tetragonal Re1 V2 W1 (P42/mmc, no. 131)
functional: the bands' velocities (r2SCAN, with PBEsol's spin-orbit correction)
plasma frequency ω_p (r²SCAN, with any spin-orbit correction): 4.03 eV

PtTe2 (R-3m), spin-orbit: if heavy
functional: the bands' velocities (r2SCAN, with PBEsol's spin-orbit correction)
plasma frequency ω_p (r²SCAN, with any spin-orbit correction): 1.72 eV

orthorhombic B4 Ti1 W3 (Pmm2, no. 25), spin-orbit: if heavy
functional: the bands' velocities (r2SCAN, with PBEsol's spin-orbit correction)
plasma frequency ω_p (r²SCAN, with any spin-orbit correction): 5.29 eV

AlB2-type tantalum diboride (P6/mmm, no. 191), spin-orbit: if heavy
functional: the bands' velocities (r2SCAN, with PBEsol's spin-orbit correction)
plasma frequency ω_p (r²SCAN, with any spin-orbit correction): 9.09 eV

ScSbTe (P4/nmm), spin-orbit: if heavy
functional: the bands' velocities (r2SCAN, with PBEsol's spin-orbit correction)
plasma frequency ω_p (r²SCAN, with any spin-orbit correction): 3.73 eV

rhombohedral N1 Ra2 (R-3m, no. 166), spin-orbit: if heavy
functional: the bands' velocities (r2SCAN, with PBEsol's spin-orbit correction)
plasma frequency ω_p (r²SCAN, with any spin-orbit correction): 2.14 eV

cubic Be4 Pd1 Pt1 (F-43m, no. 216), spin-orbit: if heavy
functional: the bands' velocities (r2SCAN, with PBEsol's spin-orbit correction)
plasma frequency ω_p (r²SCAN, with any spin-orbit correction): 6.90 eV

La2AsTe (R-3m), spin-orbit: if heavy
functional: the bands' velocities (r2SCAN, with PBEsol's spin-orbit correction)
plasma frequency ω_p (r²SCAN, with any spin-orbit correction): 3.55 eV

tetragonal Hf1 Lu1 N2 (P4/mmm, no. 123), spin-orbit: if heavy
functional: the bands' velocities (r2SCAN, with PBEsol's spin-orbit correction)
plasma frequency ω_p (r²SCAN, with any spin-orbit correction): 6.72 eV

hexagonal B8 Hf3 Li1 (P6/mmm, no. 191), spin-orbit: if heavy
functional: the bands' velocities (r2SCAN, with PBEsol's spin-orbit correction)
plasma frequency ω_p (r²SCAN, with any spin-orbit correction): 3.83 eV

tetragonal Bi1 In2 Te1 (P4/mmm, no. 123), spin-orbit: if heavy
functional: the bands' velocities (r2SCAN, with PBEsol's spin-orbit correction)
plasma frequency ω_p (r²SCAN, with any spin-orbit correction): 5.57 eV

orthorhombic Hf1 Si1 Zr1 (Fmmm, no. 69), spin-orbit: if heavy
functional: the bands' velocities (r2SCAN, with PBEsol's spin-orbit correction)
plasma frequency ω_p (r²SCAN, with any spin-orbit correction): 3.43 eV

tetragonal Bi1 Li3 Te1 (I4/mmm, no. 139), spin-orbit: if heavy
functional: the bands' velocities (r2SCAN, with PBEsol's spin-orbit correction)
plasma frequency ω_p (r²SCAN, with any spin-orbit correction): 3.83 eV

tetragonal Al1 Ir2 O6 (P42/mnm, no. 136), spin-orbit: if heavy
functional: the bands' velocities (r2SCAN, with PBEsol's spin-orbit correction)
plasma frequency ω_p (r²SCAN, with any spin-orbit correction): 1.79 eV

HfTiSi2Te2 (P4mm), spin-orbit: if heavy
functional: the bands' velocities (r2SCAN, with PBEsol's spin-orbit correction)
plasma frequency ω_p (r²SCAN, with any spin-orbit correction): 3.07 eV

trigonal Mo1 V1 W1 (P3m1, no. 156), spin-orbit: if heavy
functional: the bands' velocities (r2SCAN, with PBEsol's spin-orbit correction)
plasma frequency ω_p (r²SCAN, with any spin-orbit correction): 6.56 eV